Relaxed structures from a DFT study of the reaction P=O + HCl → P(Cl)-OH of one molecule with one P=O bond in borophosphosilicate glass with three B and two P to 14 Si (modelled as Si28B6P4O75)

They can include metastable forms, forms that only their symmetry keeps from distorting, and reference structures, such as a clean host or a free molecule. Many lattices were held, and may come from another functional. Learned potentials proposed many of the starting structures, and made any amorphous part.

A cell of the film after the reaction (6 B, 1 Cl, 1 H, 75 O, 4 P and 28 Si atoms), relaxed in r2SCAN+rVV10:
115
Lattice="11.6022 -0.2262 0.2442 -0.2275 11.764 -0.137 0.246 -0.1383 11.7051" pbc="T T T"
O 1.475 8.894 -0.003
Si 5.791 8.503 0.108
O 10.715 0.386 0.308
O 8.37 1.543 0.286
O 4.772 9.721 0.369
O 2.848 3.459 0.547
O 5.184 7.074 0.566
O 9.799 3.661 0.661
O 8.251 10.811 0.748
Si 10.177 5.207 0.915
O 7.164 8.728 0.929
Si 9.276 0.442 1.043
O 0.115 5.628 1.139
O 4.817 0.527 1.296
P 1.88 9.164 1.464
B 7.857 9.752 1.506
O 2.561 10.582 1.479
Si 4.209 10.743 1.469
O 4.276 4.861 1.684
O 6.844 5.538 1.874
Si 5.295 6.084 1.861
P 2.867 4.052 2.015
O 9.215 5.855 2.02
O 2.727 8.122 2.041
B 0.859 5.942 2.242
O 0.499 9.33 2.186
Cl 1.026 2.853 2.313
O 2.099 5.362 2.442
B 7.94 6.176 2.386
O 9.47 0.85 2.611
O 8.172 9.714 2.829
O 4.935 10.385 2.856
O 3.512 3.29 3.223
O 0.427 6.84 3.172
O 5.037 6.855 3.241
O 7.789 7.16 3.314
Si 0.049 8.381 3.475
O 10.084 8.291 3.908
Si 8.505 8.51 3.856
O 7.462 0.875 4.034
P 9.03 0.765 4.107
Si 4.544 10.237 4.412
O 2.95 10.429 4.485
O 5.292 2.187 4.685
O 9.425 2.172 4.705
Si 3.791 2.764 4.734
O 9.34 11.415 4.739
Si 4.932 7.2 4.794
O 0.784 8.96 4.76
O 4.955 8.803 4.998
Si 6.3 1.036 5.179
O 2.83 1.573 5.239
O 0.253 1.871 5.24
O 5.316 11.39 5.242
O 3.543 6.588 5.341
O 7.871 8.713 5.328
O 1.307 5.034 5.42
Si 1.772 9.973 5.495
O 6.202 6.65 5.67
O 3.67 4.009 5.761
Si 10.524 2.433 5.892
O 10.678 4.044 5.934
Si 1.471 1.185 6.031
B 11.609 5.02 6.002
Si 2.785 5.348 6.015
O 1.084 11.347 5.997
Si 7.427 7.509 6.314
O 11.249 6.281 6.444
O 6.972 1.496 6.571
O 8.757 6.545 6.559
O 2.441 9.121 6.686
P 10.104 7.014 7.234
O 10.319 8.449 7.304
O 10.058 1.958 7.355
O 1.434 1.827 7.518
O 2.611 5.679 7.579
O 6.972 8.044 7.758
Si 6.87 1.268 8.162
Si 3.05 9.247 8.155
O 4.459 8.497 8.288
O 5.741 0.166 8.485
O 3.167 10.824 8.484
O 10.074 6.291 8.637
O 8.259 0.721 8.755
Si 9.744 1.35 8.807
Si 5.804 7.795 8.83
O 3.623 1.681 8.897
O 6.484 2.659 8.911
Si 2.077 2.163 8.957
Si 2.196 5.319 9.094
O 5.574 6.2 9.078
Si 4.3 0.244 9.191
O 2.031 3.732 9.23
O 2.003 8.6 9.185
O 10.738 0.191 9.331
O 0.802 5.983 9.507
O 9.802 2.559 9.901
B 4.729 5.484 9.867
O 3.409 5.83 10.036
Si 10.981 6.461 9.987
O 1.289 1.424 10.157
O 6.303 8.397 10.23
O 0.631 10.639 10.226
Si 0.964 9.09 10.301
Si 6.274 3.171 10.435
O 11.217 8.001 10.406
O 5.152 4.334 10.478
Si 11.742 0.081 10.601
O 4.427 0.089 10.793
O 7.692 3.661 11.033
O 10.177 5.776 11.186
Si 9.046 2.816 11.318
O 5.69 2.024 11.406
B 5.06 0.869 11.721
H 3.824 3.711 11.722

A cell of the film with the gas or its products, at a minimum along the reaction's path (6 B, 1 Cl, 1 H, 75 O, 4 P and 28 Si atoms), relaxed in r2SCAN+rVV10:
115
Lattice="11.787 -0.1262 0.1582 -0.1263 11.8653 0.0899 0.1592 0.0905 11.5547" pbc="T T T"
Si 10.928 9.601 0.228
Si 3.919 11.674 0.208
O 9.696 10.604 0.478
O 4.892 1.097 0.591
Si 5.076 2.678 0.583
O 8.336 0.881 0.783
O 1.595 3.553 0.965
O 8.373 3.221 1.21
Si 5.628 7.261 1.311
O 3.798 10.662 1.453
B 8.586 1.911 1.632
O 4.6 8.445 1.61
O 11.248 8.794 1.574
O 4.977 5.835 1.787
O 11.805 0.051 2.002
O 5.387 3.39 2.036
O 7.05 7.553 1.984
B 4.139 9.586 2.202
P 2.237 3.197 2.349
O 2.966 1.941 2.397
O 3.178 4.458 2.658
P 4.771 4.642 2.772
B 8.111 7.318 2.795
O 8.954 1.728 2.91
B 11.502 8.786 2.89
O 8.551 6.052 3.001
O 0.084 7.742 3.304
O 1.08 3.345 3.36
O 8.745 8.38 3.412
O 8.323 11.007 3.544
P 11.668 11.468 3.476
O 3.974 9.64 3.567
O 10.467 4.362 3.669
O 11.433 9.922 3.701
Si 9.085 0.532 3.985
O 5.248 4.841 4.123
O 1.191 11.868 4.109
Si 9.336 5.386 4.247
O 6.454 9.219 4.174
Si 8.021 9.573 4.235
O 10.676 0.259 4.285
Si 0.069 4.219 4.294
O 0.767 5.632 4.696
Si 5.009 9.525 4.804
Si 11.724 6.916 4.911
O 10.167 6.491 5.122
O 8.271 4.64 5.186
O 8.361 1.029 5.309
Si 1.761 0.061 5.594
O 5.119 10.896 5.628
O 3.245 0.685 5.693
O 11.49 3.217 5.755
O 4.612 8.37 5.85
O 8.506 9.694 5.776
O 0.43 8.046 5.888
O 5.825 1.469 6.115
Si 4.697 0.329 6.314
O 0.724 1.03 6.336
O 1.556 10.434 6.284
Si 7.396 1.428 6.535
Si 7.789 4.425 6.709
Si 0.411 2.54 6.8
O 6.285 4.979 6.912
Si 1.177 9.008 6.945
B 8.48 9.053 6.987
O 7.84 2.863 7.081
O 1.801 3.285 7.138
O 8.473 7.696 7.056
Si 4.123 8.185 7.381
O 2.522 8.257 7.401
O 7.596 0.309 7.676
O 8.794 5.199 7.709
O 4.542 0.037 7.898
O 4.61 6.762 7.905
O 4.025 4.208 8.096
Si 5.219 5.288 8.068
O 0.197 9.191 8.217
O 8.465 9.761 8.151
O 11.257 2.332 8.274
Si 8.963 6.699 8.252
Si 2.441 4.07 8.372
O 4.725 9.326 8.377
O 10.079 11.807 8.375
O 1.747 5.538 8.558
O 10.5 6.936 8.643
Si 8.545 11.312 8.596
Si 4.168 10.695 9.039
Si 11.144 0.964 9.143
O 0.864 0.55 9.203
O 2.565 10.547 9.277
Si 11.478 7.939 9.443
O 5.975 5.251 9.505
O 8.018 6.944 9.552
O 2.173 3.272 9.78
B 1.671 6.167 9.781
O 0.984 7.325 9.921
O 8.806 3.399 10.204
Si 1.608 11.447 10.239
O 8.193 11.467 10.169
Si 6.898 6.199 10.416
H 10.096 4.018 10.491
O 4.822 11.048 10.485
O 10.454 1.088 10.601
O 10.643 8.644 10.627
O 2.374 5.638 10.862
O 2.742 0.379 11.15
Si 2.564 4.048 11.147
Cl 11.13 4.716 11.09
O 0.65 10.507 11.102
Si 9.316 0.119 11.248
O 6.592 2.952 11.241
O 6.017 7.238 11.27
P 7.942 3.692 11.362
O 4.105 3.667 11.45
O 7.609 5.203 11.537

A cell of the film after the reaction (6 B, 1 Cl, 1 H, 75 O, 4 P and 28 Si atoms), relaxed in r2SCAN+rVV10:
115
Lattice="11.787 -0.1262 0.1582 -0.1263 11.8653 0.0899 0.1592 0.0905 11.5547" pbc="T T T"
Si 4.009 11.781 0.208
Si 10.975 9.608 0.255
O 4.969 1.235 0.514
Si 5.272 2.808 0.527
O 9.753 10.622 0.512
O 8.353 0.86 0.811
O 1.696 3.422 0.921
O 8.515 3.203 1.231
Si 5.629 7.302 1.304
O 3.958 10.792 1.478
O 4.652 8.532 1.598
O 11.292 8.775 1.587
B 8.609 1.895 1.653
O 4.955 5.912 1.84
O 0.041 0.169 1.866
O 7.081 7.562 1.932
O 5.438 3.467 2.036
B 4.227 9.681 2.203
P 2.283 3.154 2.354
O 3.007 1.907 2.513
O 3.186 4.452 2.616
P 4.771 4.676 2.779
B 8.128 7.321 2.762
O 8.925 1.715 2.95
B 11.53 8.769 2.906
O 8.551 6.053 2.997
O 1.076 3.359 3.3
O 0.125 7.734 3.328
O 8.767 8.383 3.379
P 11.674 11.45 3.495
O 4.034 9.71 3.568
O 8.305 11.006 3.552
O 10.475 4.356 3.67
O 11.429 9.906 3.714
Si 9.084 0.517 4.009
O 5.201 4.859 4.149
O 1.196 11.836 4.133
Si 9.349 5.387 4.235
O 6.486 9.159 4.211
Si 8.044 9.559 4.227
O 10.677 0.239 4.297
Si 0.084 4.196 4.278
O 0.772 5.605 4.714
Si 5.045 9.544 4.816
Si 11.745 6.897 4.927
O 10.177 6.492 5.114
O 8.287 4.631 5.173
O 8.398 1.011 5.358
O 5.222 10.911 5.641
O 3.283 0.636 5.676
O 11.526 3.162 5.726
Si 1.667 11.887 5.696
O 8.561 9.709 5.757
O 0.454 8.008 5.921
O 4.571 8.419 5.859
O 5.855 1.486 6.129
Si 4.738 0.329 6.311
O 1.587 10.396 6.304
O 0.771 0.992 6.368
Si 7.421 1.44 6.559
Si 7.788 4.447 6.69
Si 0.437 2.51 6.793
O 6.281 4.989 6.872
O 8.464 7.716 7.028
Si 1.197 8.978 6.976
B 8.494 9.072 6.966
O 7.846 2.888 7.109
O 1.818 3.27 7.136
Si 4.137 8.215 7.404
O 2.535 8.236 7.466
O 7.632 0.369 7.749
O 8.769 5.229 7.703
O 4.571 0.06 7.896
O 4.664 6.801 7.907
Si 5.233 5.312 8.041
O 4.027 4.25 8.052
O 8.463 9.781 8.13
Si 8.925 6.732 8.246
O 11.28 2.315 8.267
O 0.224 9.166 8.252
Si 2.459 4.058 8.366
O 4.744 9.358 8.392
O 10.115 11.79 8.407
O 1.713 5.496 8.589
Si 8.575 11.312 8.621
O 10.455 6.968 8.652
Si 4.201 10.734 9.055
Si 11.168 0.967 9.168
O 0.886 0.57 9.27
O 2.602 10.585 9.309
O 5.993 5.242 9.474
O 7.948 7.007 9.512
Si 11.453 7.931 9.467
H 7.916 2.801 9.576
O 2.268 3.243 9.776
B 1.628 6.114 9.817
O 8.667 3.294 9.953
O 0.892 7.236 9.977
O 8.228 11.442 10.198
Si 1.653 11.472 10.292
Si 6.863 6.231 10.399
O 4.877 11.12 10.481
O 10.444 1.116 10.61
O 10.652 8.679 10.645
O 2.315 5.584 10.9
Si 2.673 4.013 11.145
O 0.709 10.504 11.143
O 2.793 0.412 11.189
Si 9.343 0.114 11.278
O 6.827 3.076 11.31
Cl 10.262 4.836 11.316
O 5.952 7.244 11.255
O 4.243 3.768 11.411
P 8.29 3.886 11.375
O 7.612 5.296 11.525

A cell of the film with the gas or its products, at a minimum along the reaction's path (6 B, 1 Cl, 1 H, 75 O, 4 P and 28 Si atoms), relaxed in r2SCAN+rVV10:
115
Lattice="11.586 -0.1033 0.2494 -0.1051 11.793 0.2544 0.2481 0.2535 11.7058" pbc="T T T"
O 8.391 1.19 0.444
Si 7.284 2.383 0.45
O 0.012 9.674 0.511
Si 1.875 6.97 0.772
O 0.288 6.717 0.919
O 2.175 8.592 0.864
O 1.941 11.077 0.876
O 5.905 1.767 1.059
O 9.599 8.002 1.113
Si 5.455 10.295 1.21
O 7.792 3.626 1.331
O 7.042 10.65 1.276
B 6.004 7.637 1.388
O 0.109 0.905 1.635
O 5.244 8.754 1.633
O 9.596 5.444 1.848
Si 10.421 6.809 1.849
Si 1.483 0.107 1.924
O 2.715 6.233 1.94
O 2.613 1.187 2.258
O 4.785 11.306 2.287
Si 5.553 0.958 2.419
O 10.029 2.826 2.369
Si 8.965 4.049 2.365
O 6.182 6.767 2.422
Si 10.527 1.366 2.848
O 9.372 0.21 2.884
O 6.877 0.819 3.303
B 3.207 1.706 3.361
O 4.564 1.81 3.368
O 10.701 7.316 3.394
O 1.142 10.852 3.378
Si 2.733 6.171 3.559
O 8.308 4.268 3.813
Si 8.153 0.11 3.948
Si 5.707 7.002 3.973
O 1.433 7.076 4.022
O 4.107 6.788 4.112
O 2.546 4.704 4.153
O 11.008 1.52 4.405
O 2.51 2.154 4.434
O 11.258 5.112 4.525
P 11.504 6.547 4.506
O 5.991 8.49 4.484
O 7.726 10.388 4.64
B 1.541 10.533 4.64
O 6.57 5.994 4.868
O 2.794 10.868 5.069
Si 2.833 3.533 5.225
Si 7.587 4.778 5.154
O 8.585 0.944 5.266
Si 6.529 9.654 5.44
O 0.634 9.879 5.42
Si 10.031 1.509 5.699
O 4.378 3.692 5.675
O 5.342 10.73 5.709
O 6.749 3.55 5.771
O 11.147 7.333 5.793
B 5.524 3.118 6.166
O 8.702 5.237 6.256
Si 3.838 10.75 6.311
O 9.867 2.934 6.376
Si 0.362 8.606 6.358
O 1.848 3.55 6.497
O 10.665 0.481 6.8
O 7.063 9.022 6.832
O 1.745 7.993 6.885
O 3.722 0.207 7.04
O 5.5 2.102 7.067
O 3.652 9.387 7.143
Si 9.468 4.206 7.259
B 2.835 8.412 7.603
O 10.965 8.881 7.793
O 0.91 1.452 7.911
O 10.873 4.708 7.92
Si 4.377 1.365 7.964
Si 1.753 2.863 7.963
P 11.047 0.794 8.296
O 3.219 2.384 8.438
Si 7.314 9.335 8.394
O 8.436 3.896 8.457
O 8.76 10.039 8.586
O 3.157 7.778 8.753
O 5.874 4.485 8.892
O 6.117 10.291 8.908
O 10.112 1.629 9.036
O 1.05 3.878 8.971
O 1.078 6.181 9.009
Si 10.303 9.745 8.952
O 3.615 5.244 9.061
O 11.13 11.148 9.122
O 5.114 0.783 9.27
O 7.317 7.985 9.279
P 11.504 5.001 9.351
B 4.94 5.373 9.352
Si 2.601 6.456 9.486
Si 7.353 4.254 9.563
O 10.466 6.202 9.728
H 9.608 5.902 10.078
O 5.319 6.445 10.133
Si 5.906 11.377 10.088
O 7.78 5.655 10.324
O 10.44 8.958 10.35
Si 6.826 6.977 10.428
O 2.025 10.078 10.362
O 7.398 11.821 10.551
O 7.205 3.102 10.657
Cl 10.878 3.959 11.048
O 2.613 6.638 11.08
O 5.17 10.76 11.402
P 1.761 10.054 11.791
O 6.832 7.679 11.872
Si 10.378 9.463 11.872
O 9.572 10.845 11.874
Si 8.235 11.72 11.935

A cell of the film after the reaction (6 B, 1 Cl, 1 H, 75 O, 4 P and 28 Si atoms), relaxed in r2SCAN+rVV10:
115
Lattice="11.586 -0.1033 0.2494 -0.1051 11.793 0.2544 0.2481 0.2535 11.7058" pbc="T T T"
O 8.425 1.124 0.436
Si 7.336 2.338 0.424
O -0.02 9.645 0.496
Si 1.873 6.959 0.778
O 1.902 11.073 0.827
O 0.285 6.694 0.916
O 2.15 8.587 0.88
O 5.949 1.734 1.031
O 9.59 7.921 1.073
Si 5.43 10.277 1.225
O 7.846 3.57 1.319
O 7.022 10.616 1.282
B 5.972 7.641 1.419
O 0.1 0.879 1.672
O 5.202 8.749 1.684
Si 1.492 0.097 1.899
O 9.62 5.396 1.903
Si 10.423 6.768 1.864
O 2.7 6.22 1.951
O 2.623 1.187 2.196
O 4.768 11.312 2.281
Si 5.561 0.956 2.397
O 10.044 2.795 2.443
Si 8.968 4.003 2.398
O 6.164 6.764 2.445
O 9.357 0.178 2.899
Si 10.522 1.322 2.9
O 6.86 0.788 3.314
B 3.21 1.719 3.3
O 4.565 1.844 3.307
O 1.202 10.826 3.345
O 10.697 7.324 3.391
Si 2.711 6.161 3.572
O 8.252 4.229 3.813
Si 8.13 0.059 3.952
Si 5.68 6.987 3.995
O 1.42 7.079 4.032
O 4.08 6.78 4.127
O 2.522 4.699 4.176
O 2.5 2.149 4.372
O 10.982 1.436 4.469
P 11.489 6.572 4.526
O 5.949 8.465 4.538
O 11.23 5.14 4.572
O 7.713 10.328 4.616
B 1.602 10.537 4.613
O 6.533 5.965 4.88
O 2.853 10.884 5.033
Si 2.822 3.499 5.214
Si 7.562 4.761 5.162
O 8.549 0.855 5.296
O 0.695 9.906 5.409
Si 6.531 9.626 5.468
Si 9.975 1.457 5.744
O 4.365 3.645 5.671
O 6.737 3.542 5.811
O 11.137 7.392 5.793
O 5.375 10.732 5.753
B 5.513 3.104 6.196
O 8.698 5.248 6.225
O 9.75 2.902 6.349
Si 3.855 10.764 6.31
Si 0.373 8.653 6.354
O 1.839 3.48 6.486
O 10.591 0.481 6.901
O 1.724 8.006 6.921
O 7.086 9.004 6.856
O 3.707 0.225 7.026
O 5.49 2.109 7.121
O 3.633 9.403 7.134
Si 9.457 4.21 7.226
B 2.839 8.418 7.607
O 10.953 4.574 7.79
O 10.971 8.997 7.762
Si 4.355 1.359 7.987
O 0.872 1.454 7.965
Si 1.736 2.855 7.978
P 11.003 0.825 8.383
Si 7.305 9.309 8.425
O 3.194 2.369 8.47
O 8.465 3.969 8.464
O 8.739 10.037 8.639
O 3.204 7.769 8.735
O 5.904 4.484 8.937
O 6.09 10.252 8.921
O 1.06 3.918 8.96
O 1.107 6.23 8.996
Si 10.29 9.772 8.966
O 10.098 1.688 9.127
O 3.636 5.229 9.073
P 11.519 5.062 9.189
O 10.375 6.243 9.178
O 11.069 11.182 9.238
O 5.066 0.739 9.288
O 7.332 7.967 9.317
B 4.963 5.368 9.376
Si 2.643 6.457 9.485
Si 7.4 4.282 9.601
H 10.472 6.909 9.877
O 5.308 6.46 10.145
Si 5.868 11.339 10.099
O 10.464 8.872 10.317
O 1.991 10.013 10.348
O 7.743 5.644 10.433
Si 6.82 6.968 10.472
O 7.286 3.062 10.632
O 7.356 11.798 10.558
Cl 10.852 4.333 10.984
O 2.618 6.652 11.079
O 5.141 10.716 11.415
P 1.733 10.027 11.778
O 9.516 10.746 11.814
O 6.795 7.713 11.899
Si 10.362 9.395 11.85
Si 8.212 11.669 11.926

A cell of the film with the gas or its products, at a minimum along the reaction's path (6 B, 1 Cl, 1 H, 75 O, 4 P and 28 Si atoms), relaxed in r2SCAN+rVV10:
115
Lattice="11.586 -0.1033 0.2494 -0.1051 11.793 0.2544 0.2481 0.2535 11.7058" pbc="T T T"
O 8.621 1.323 0.258
Si 7.471 2.47 0.322
P 1.532 9.807 0.257
O 2.29 8.471 0.568
Si 1.911 6.872 0.738
O 6.17 1.805 1.01
O 0.338 6.751 1.011
Si 5.748 10.376 1.051
O 7.334 10.745 1.126
O 7.939 3.757 1.152
B 6.06 7.653 1.214
O 9.831 8.254 1.195
O 5.47 8.852 1.488
O 0.96 10.252 1.643
O 9.557 5.661 1.832
O 2.777 6.234 1.934
Si 10.484 6.952 1.904
O 11.51 0.73 2.073
O 5.019 11.349 2.118
Si 9.043 4.187 2.245
O 6.088 6.722 2.216
Si 5.531 1.075 2.282
O 10.165 3.019 2.254
O 2.481 0.422 2.389
Si 0.911 11.575 2.608
O 4.253 1.909 2.78
O 9.029 0.622 2.915
Si 10.375 1.55 2.876
B 3.007 1.467 3.08
Si 2.773 6.131 3.549
O 10.751 7.386 3.476
O 6.535 1.093 3.553
O 8.334 4.245 3.694
Si 5.734 7.006 3.787
O 1.477 7.035 4.039
O 0.478 10.991 4.042
Si 7.898 0.399 4.057
O 2.333 2.057 4.105
O 2.534 4.66 4.111
O 4.159 6.737 4.094
O 6.057 8.529 4.161
O 11.29 5.058 4.332
O 10.835 1.686 4.429
P 11.552 6.482 4.483
O 7.507 10.635 4.629
O 6.671 6.069 4.688
Si 2.778 3.34 4.997
Si 7.602 4.798 5.012
B 1.111 10.52 5.144
Si 6.353 9.678 5.23
O 8.447 1.114 5.408
O 4.339 3.377 5.392
O 2.416 10.81 5.41
O 5.014 10.552 5.491
O 6.691 3.624 5.611
Si 9.958 1.567 5.769
O 11.189 7.09 5.862
B 5.526 3.035 5.976
O 0.356 9.729 5.956
O 8.722 5.216 6.126
O 1.843 3.26 6.321
Si 3.688 10.648 6.403
O 10.025 2.948 6.549
Si 0.328 8.264 6.597
O 6.818 8.965 6.606
O 10.617 0.422 6.733
O 5.587 2.09 6.949
O 1.835 7.781 6.88
O 3.868 0.123 7.118
Si 9.44 4.268 7.23
O 3.586 9.328 7.333
B 2.77 8.331 7.731
O 1.021 1.114 7.786
Si 1.781 2.578 7.788
Si 4.527 1.36 7.922
O 10.73 4.973 7.962
O 8.816 9.807 8.042
Si 7.267 9.32 8.108
P 11.124 0.514 8.217
O 11.002 8.255 8.16
O 3.276 2.315 8.316
O 8.337 3.849 8.309
O 0.887 3.545 8.727
O 6.306 10.489 8.661
O 5.806 4.46 8.824
Si 10.176 9.469 8.82
O 11.164 10.787 8.847
O 3.563 5.262 8.923
O 1.008 5.969 8.971
O 2.879 7.829 8.989
O 10.313 1.298 9.136
O 7.167 8.044 9.078
O 5.375 0.916 9.218
B 4.891 5.375 9.249
P 11.561 4.681 9.27
Si 7.321 4.286 9.451
Si 2.495 6.343 9.508
Si 6.209 11.483 9.936
O 5.264 6.469 10.003
O 7.752 5.717 10.092
Si 6.79 7.005 10.245
O 9.822 8.981 10.318
O 7.745 11.812 10.375
O 10.781 4.583 10.49
O 7.249 3.145 10.56
O 2.527 6.336 11.109
H 2.848 1.08 11.235
O 0.493 9.594 11.203
O 5.508 10.807 11.227
O 2.572 11.064 11.264
Cl 2.852 2.374 11.443
O 6.875 7.672 11.7
Si 10.453 9.519 11.698
Si 8.546 11.829 11.8
O 9.96 11.037 11.889

A cell of the film after the reaction (6 B, 1 Cl, 1 H, 75 O, 4 P and 28 Si atoms), relaxed in r2SCAN+rVV10:
115
Lattice="11.586 -0.1033 0.2494 -0.1051 11.793 0.2544 0.2481 0.2535 11.7058" pbc="T T T"
O 8.597 1.331 0.318
Si 7.45 2.48 0.343
O 2.203 8.477 0.567
Si 1.866 6.906 0.73
O 6.112 1.811 0.966
O 0.296 6.681 0.993
Si 5.687 10.435 1.137
O 7.886 3.743 1.223
O 9.778 8.199 1.158
O 7.269 10.8 1.227
B 6.028 7.725 1.263
O 1.447 10.419 1.52
O 5.405 8.907 1.556
O 9.519 5.634 1.867
O 2.741 6.247 1.925
Si 10.456 6.919 1.886
O 11.516 0.735 2.032
O 4.932 11.424 2.175
O 2.494 0.814 2.297
Si 5.531 1.14 2.304
O 10.124 2.995 2.3
Si 9.009 4.169 2.301
O 6.098 6.788 2.254
Si 1.07 11.71 2.461
O 9.089 0.543 2.93
Si 10.398 1.517 2.884
O 4.352 2.064 2.892
B 3.075 1.675 3.159
O 10.729 7.407 3.443
O 6.606 1.105 3.504
Si 2.749 6.186 3.539
O 8.308 4.247 3.752
Si 5.714 7.048 3.824
O 0.686 11.004 3.861
O 1.457 7.096 4.023
Si 7.933 0.387 4.051
O 4.133 6.797 4.085
O 2.521 4.729 4.15
O 6.029 8.563 4.235
O 2.452 2.143 4.273
O 10.869 1.665 4.436
O 11.281 5.108 4.365
P 11.535 6.538 4.474
O 6.634 6.083 4.716
O 7.528 10.636 4.665
B 1.21 10.575 5.029
Si 2.821 3.481 5.117
Si 7.597 4.843 5.063
Si 6.361 9.715 5.29
O 8.449 1.153 5.383
O 2.486 10.884 5.395
O 4.376 3.622 5.523
O 5.065 10.644 5.57
O 6.733 3.671 5.743
Si 9.953 1.608 5.76
O 11.176 7.182 5.838
O 0.39 9.817 5.819
B 5.529 3.155 6.089
O 8.734 5.303 6.144
O 1.885 3.41 6.438
Si 3.71 10.724 6.439
O 9.994 3.008 6.509
Si 0.322 8.386 6.533
O 6.811 9 6.67
O 10.567 0.473 6.759
O 1.811 7.885 6.883
O 5.521 2.161 7.013
O 3.841 0.179 7.184
Si 9.46 4.332 7.224
O 3.593 9.391 7.352
O 0.981 1.219 7.739
B 2.768 8.394 7.726
Si 1.77 2.655 7.865
O 10.783 4.998 7.931
Si 4.491 1.411 8.001
O 10.98 8.401 8.082
O 8.778 9.93 8.085
P 11.098 0.605 8.23
Si 7.255 9.375 8.167
O 8.385 3.956 8.345
O 3.241 2.347 8.448
O 6.25 10.498 8.748
O 0.881 3.593 8.842
Si 10.16 9.57 8.817
O 5.847 4.526 8.862
O 3.596 5.301 8.933
O 1.035 6.026 8.931
O 11.147 10.882 8.873
O 2.91 7.858 8.974
O 10.291 1.403 9.139
O 7.209 8.087 9.125
O 5.368 0.961 9.278
P 11.565 4.762 9.276
B 4.919 5.437 9.268
Si 7.362 4.353 9.495
Si 2.512 6.375 9.506
O 5.273 6.541 10.018
Si 6.179 11.518 10.006
O 7.752 5.771 10.192
Si 6.798 7.067 10.297
O 9.82 9.015 10.294
O 10.755 4.745 10.48
H 3.432 9.433 10.545
O 7.716 11.816 10.451
O 7.295 3.179 10.569
O 2.906 10.252 10.59
Cl 1.466 0.426 10.823
O 2.516 6.356 11.101
O 0.446 9.585 11.253
O 5.464 10.864 11.305
O 6.83 7.776 11.736
Si 10.412 9.508 11.706
P 1.813 10.176 11.732
Si 8.504 11.833 11.884
O 9.888 11.004 11.96

A cell of the film with the gas or its products, at a minimum along the reaction's path (6 B, 1 Cl, 1 H, 75 O, 4 P and 28 Si atoms), relaxed in r2SCAN+rVV10:
115
Lattice="11.787 -0.1262 0.1582 -0.1263 11.8653 0.0899 0.1592 0.0905 11.5547" pbc="T T T"
Si 3.926 11.707 0.165
Si 10.901 9.595 0.253
O 4.879 1.161 0.495
Si 5.195 2.723 0.504
O 9.685 10.602 0.566
O 8.352 0.895 0.82
Cl 11.243 2.457 1.229
O 1.931 4.159 1.188
O 8.346 3.247 1.276
Si 5.612 7.244 1.344
O 3.862 10.699 1.42
H 11.694 1.196 1.548
O 4.61 8.454 1.641
O 11.25 8.763 1.583
B 8.583 1.939 1.675
O 4.911 5.817 1.786
O 0.062 11.85 1.928
O 5.491 3.371 1.994
O 7.029 7.463 2.051
O 2.878 2.03 2.216
B 4.157 9.621 2.187
P 2.39 3.376 2.468
P 5.021 4.63 2.809
B 8.102 7.262 2.854
B 11.462 8.738 2.903
O 8.765 1.725 3.001
O 3.48 4.343 3.123
O 8.601 6.021 3.063
O 0.048 7.709 3.329
O 1.239 3.48 3.488
O 8.719 8.35 3.452
O 3.955 9.702 3.548
P 11.684 11.386 3.51
O 8.315 10.97 3.596
O 11.352 9.876 3.728
O 10.554 4.401 3.758
Si 9.045 0.516 4.012
O 5.786 4.915 4.002
O 10.682 0.299 4.162
O 6.417 9.189 4.181
O 1.185 11.775 4.159
Si 9.374 5.375 4.326
Si 7.984 9.537 4.272
Si 0.155 4.288 4.391
O 0.807 5.714 4.826
Si 4.971 9.53 4.793
Si 11.712 6.96 4.979
O 10.167 6.511 5.207
O 8.34 4.596 5.265
O 8.441 0.935 5.423
Si 1.792 0.061 5.63
O 5.12 10.885 5.634
O 3.268 0.71 5.656
O 11.582 3.271 5.838
O 4.51 8.379 5.817
O 8.44 9.651 5.821
O 0.405 8.16 5.893
O 5.861 1.445 6.116
Si 4.708 0.329 6.305
O 0.738 1.038 6.324
O 1.631 10.46 6.384
Si 7.42 1.381 6.592
Si 7.789 4.377 6.763
Si 0.422 2.522 6.87
O 6.257 4.881 6.936
Si 1.182 9.034 7.002
B 8.407 9.003 7.028
O 7.865 2.815 7.133
O 8.422 7.646 7.089
O 1.803 3.201 7.347
Si 4.096 8.168 7.368
O 2.489 8.212 7.455
O 7.539 0.272 7.756
O 8.745 5.174 7.786
O 4.624 6.747 7.85
O 4.495 0.036 7.88
Si 5.22 5.276 8.096
O 3.999 4.227 8.21
O 8.371 9.701 8.196
O 11.188 2.254 8.266
Si 8.932 6.677 8.3
O 0.18 9.206 8.259
O 4.71 9.319 8.344
O 10.025 11.711 8.361
Si 2.419 4.091 8.517
O 1.699 5.562 8.589
Si 8.489 11.246 8.648
O 10.479 6.931 8.662
Si 4.15 10.685 9.017
Si 11.094 0.879 9.116
O 0.836 0.5 9.171
O 2.552 10.506 9.277
O 5.994 5.295 9.515
Si 11.426 7.956 9.465
O 8.035 6.968 9.619
B 1.723 6.271 9.767
O 2.155 3.442 10.006
O 0.91 7.329 9.975
Si 1.587 11.414 10.224
O 8.158 11.383 10.23
O 9.012 3.533 10.293
O 4.819 11.061 10.447
Si 6.909 6.209 10.466
O 10.413 0.975 10.562
O 10.581 8.654 10.648
O 2.574 5.862 10.791
O 2.721 0.352 11.128
O 0.617 10.486 11.092
O 6.717 2.942 11.178
Si 2.76 4.31 11.245
Si 9.277 0.088 11.29
O 6.013 7.251 11.306
P 8.063 3.731 11.372
O 4.274 3.8 11.403
O 7.597 5.219 11.591
